First-principles data

| crystal | system | theory | shortest adsorbate–surface C–Pd distance [Å] |
|---|---|---|---|
| CO on an otherwise clean Pd(111) surface | molecular adsorbate, areal density 0.95 nm⁻² | rev-vdW-DF2 | 2.06 |